Simulation summary

r2SCAN+D3(BJ) run on Sb8Se3 (C2/m), neutral antimony monovacancy (site 1 of 4), 44-atom host supercell, Se-rich regime finished: formation enthalpy = 1.2 eV
MACE-MPA-0 (machine-learned potential) run on Ca2PdPt3Si4 (C222), neutral palladium on the platinum site (4-fold site), 30-atom supercell, referenced to the pure elements finished: formation enthalpy = 0.4 eV
optB88-vdW run on LaRhSn3 (I4mm), neutral boron interstitial, 25-atom supercell, referenced to the pure elements (remark: doubtful: it includes the strain energy of another functional's geometry) finished: formation enthalpy = 2.0 eV
DFT (r2SCAN) run on CsF6KSe (P312), neutral lithium interstitial, 27-atom supercell, referenced to the pure elements finished: formation enthalpy = 0.5 eV
DFT (PBEsol) run on B2GeNb4Sn (P-6m2), neutral oxygen interstitial, 32-atom supercell, referenced to the pure elements finished: formation enthalpy = -1.3 eV
hybrid DFT (HSE06) run on AsIn5Sb4 (Cm), neutral hydrogen interstitial, 30-atom supercell, referenced to the pure elements (remark: doubtful: it includes the strain energy of another functional's geometry) finished: formation enthalpy = 1.4 eV
DFT (PBEsol) run on SiTe3Y, neutral silicon monovacancy in a sheet, 40-atom supercell, referenced to the pure elements finished: formation enthalpy = 2.8 eV
DFT (PBEsol) run on Li2HgBr4 (I-42m), neutral Li-on-Hg antisite, 35-atom cell, from the pure elements finished: formation enthalpy = -0.6 eV
hybrid DFT (HSE06) run on VB3 (R-3m), neutral B vacancy (4-fold site), 32-atom cell, V-rich (remark: doubtful: it includes the strain energy of another functional's geometry) finished: formation enthalpy = 1.6 eV
hybrid DFT (HSE06) run on Ir9PtW2 (P4/mmm), neutral tungsten monovacancy, 48-atom supercell, referenced to the pure elements (remark: doubtful: it includes the strain energy of another functional's geometry) finished: formation enthalpy = 4.0 eV
DFT (PBEsol) run on CGeSi2 (Pmm2), neutral germanium monovacancy (site 3 of 3), 48-atom supercell, referenced to the pure elements finished: formation enthalpy = -0.3 eV
MACE-MPA-0 (machine-learned potential) run on P2Pa (P4/nmm), neutral phosphorus monovacancy (8-fold site), 24-atom host supercell, P-rich regime finished: formation enthalpy = 1.6 eV
DFT (r2SCAN) run on Pt9SnZn2 (P4/mmm), neutral zinc monovacancy, 24-atom supercell, referenced to the pure elements finished: formation enthalpy = 2.3 eV
PET-MAD-S 1.6 (machine-learned potential) run on Ca7GeN2Sn2 (Cmmm), neutral tin on the calcium site (site 1 of 4), 24-atom supercell, referenced to the pure elements finished: formation enthalpy = 1.4 eV
DFT (r2SCAN) run on Cu6InSi (Pmm2), neutral copper on the silicon site, 32-atom supercell, referenced to the pure elements finished: formation enthalpy = 0.3 eV
rVV10 run on In3GaTe2Se2 (R3m), neutral Te vacancy (site 1 of 2), 32-atom cell, from the pure elements finished: formation enthalpy = 1.6 eV